Computed values

cassiterite (SnO₂), (101) face, slab thickness = 8.0 Å by r²SCAN+SOC (remark: doubtful: it includes the strain energy of another functional's geometry) => surface energy per unit area 1.8 J/m2